Within DFT (LDA), the point defect Vac(Sr) (q = 0) (site 2 of 2) in ordered Sr4As0.5P2.5 [I-4] (simulation box of 28 atoms) is found to have a N(E) within ~0.4 eV of E_F of 0.919 states/eV per atom.
Within DFT-r2SCAN, the point defect Ge(Si) (site 4 of 4) in ZrTiPd2Si4 [Pm] (25% Ge-doped) is found to have a N(E) within ~0.4 eV of E_F of 0.413 states/eV per atom.